Calculated properties

[RPBE//rev-vdW-DF2] cyclo-CH₂CH₂CHCHCH₂CHCHCH adsorption structure on Rh(111) (remark: the same calculation in rev-vdW-DF2 missed its lab check): formation energy (against CH4(g) and H2(g)) = 9.27 eV
[transition-state theory on r2SCAN+rVV10] hydroxylated monoclinic HfO2(001), with 7.6 bridging OH per nm², reaction O-H* + ZrCl4 → O-ZrCl3* + HCl (first ligand exchange), simulation cell of area 1.06 nm² (remark: this method missed its lab check on barriers; a higher saddle may lie on the way; a lower path may exist; the products lie above the transition state): log10 of the rate constant of crossing the barrier in s⁻¹ (from the adsorbed state, 100 °C) = -2.3, log10 of the rate constant of crossing the barrier in s⁻¹ (from the adsorbed state, 200 °C) = 1.0, log10 of the rate constant of crossing the barrier in s⁻¹ (from the adsorbed state, 300 °C) = 3.1, log10 of the rate constant of crossing the barrier in s⁻¹ (from the adsorbed state, 400 °C) = 4.6
[r2SCAN with semicore states] amorphous In-Ga-Zn oxide (In:Ga:Zn = 1:1:4), Zn atom (bonded to 4 O at 1.92 to 1.97 Å), defect-free, quenched sample 1 (remark: such values missed their lab check; a learned potential made the glass): quadrupole coupling C_Q of ⁶⁷Zn = 14.4 MHz
[LAK + defect scattering theory] platinum silicide [Pnma], substitutional nickel impurity at the silicon site (NiSi) (remark: not checked against measurements; the crystal distorts easily, so it may depend on the cell): residual resistivity in the dilute limit (averaged over directions) = 15.4 μΩ cm per at.%
[scalar-relativistic Hartree-Fock] free pair of neutral helium and strontium atoms, lowest state found, referenced to the free atoms (remark: not checked against measurements): interaction energy (0.3 Å apart) = 686.1 eV, interaction energy (0.35 Å apart) = 498.5 eV, interaction energy (0.4 Å apart) = 371.5 eV, interaction energy (0.45 Å apart) = 279.6 eV, interaction energy (0.5 Å apart) = 212.2 eV, interaction energy (0.6 Å apart) = 126.6 eV
[transition-state theory on r2SCAN+rVV10] bare TiN(100), reaction [C6H6N]* + MoOCl4 → Cl* + [C6H6N]MoOCl3 at a full inhibitor layer of aniline (bound by aniline → C6H6N* + ½ H2; 4.5 per nm²), 1.78 nm² cell, gas at 10 Pa (remark: not checked against measurements; an unconfirmed saddle; its electronic state is in doubt; other bonds change too; the adsorbed precursor is ionized, so this holds only at about one per cell; with estimated vibrations): Arrhenius activation energy of the reaction from the adsorbed state (400 °C) = 0.37 eV, log10 of the prefactor of the reaction from the adsorbed state in s⁻¹ (400 °C) = 10.9, log10 of the rate constant of the reaction from the adsorbed state in s⁻¹ (400 °C) = 8.1
[transition-state theory on ωB97M-V//r2SCAN+rVV10] amorphous Al₂O₃ with 7.2 OH/nm², reaction [C2H3O2]* + Ru(EtCp)2 → EtCp* + [C2H3O2]Ru(EtCp)* (Ru(EtCp)2 = bis(ethylcyclopentadienyl)ruthenium) at a full inhibitor layer of acetic acid (bound by AcOH + OH* → C2H3O2* + H2O; 5.4 per nm²), A = 1.11 nm², P = 10 Pa (remark: not checked against measurements; crowded by its periodic images; from a constrained structure, not a true saddle; one patch of a glass that a learned potential made; the reference layer relaxed to a lower form; the slab has a lower form; with estimated vibrations): Arrhenius activation energy of the reaction from the adsorbed state (250 °C) = 5.24 eV, log10 of the rate constant of the reaction from the adsorbed state in s⁻¹ (250 °C) = -38.6
[r2SCAN+rVV10 on r2SCAN geometries] an extra Li atom in porous organosilicate glass (SiCOH) with two methyl groups to three Si, charge 0, mean over cells' lowest sites (remark: not checked against measurements; the glass is a bond-switching model): solution energy (against bulk Li) = 0.91 eV, solution energy (against a free Li atom) = -0.71 eV